Calculated properties

Calculations on the (10-12) surface of SrGa12O19 [P63mc] with r²SCAN (remark: may be polar) yield a specific surface energy of 1.9 J/m².